Computed values

α-cristobalite SiO2(101) with 4.9 single silanols per nm², etch step (*O)SiF3 + HF(g) + H2O(g) → *OH + H2O(g) + SiF4(g) (HF breaking the last Si-O back bond, with H2O as the proton's relay), 1.63 nm² cell
functional: rev-vdW-DF2//r2SCAN+rVV10
remark: not checked against measurements
co-adsorption energy of both molecules before reaction (negative if bound): -1.29 eV
reaction energy (from the separated reactants to the separated products): -0.02 eV
reaction energy (from the separated reactants to the adsorbed products, before desorption): -1.05 eV
desorption energy of both gaseous products: 1.03 eV

β-Si₃N₄(0001) surface with 6.0 NH₂ and 6.0 NH groups per nm², etch step (*N)2(*NH)Si(NH2) + HF(g) + MeOH(g) → (*N)2(*NH)SiF + CH3OH(g) + NH3(g) (HF replacing NH2, with MeOH as the proton's relay), 1.50 nm² surface cell
functional: RPBE//r2SCAN+rVV10
remark: not checked against measurements; a proton is already shared or passed in the adsorbed state; other bonds change too
co-adsorption energy of both molecules before reaction (negative if bound): -0.71 eV